First-principles data

formula  functional  remark  N–H distance in the transition state, breaking bond [Å]  dTS(N-H), forming bond [Å]  abs(ν_imag) at the TS, rigid slab [cm^-1]  transition-state net Bader charge of the adsorbate [e]  ZPE correction to the forward barrier [eV]
reaction 2 NH* → NH2* + N* on N-terminated ε-TaN(10-11)  rev-vdW-DF2  a much lower path may exist  1.37  1.20  1072  -1.86  -0.08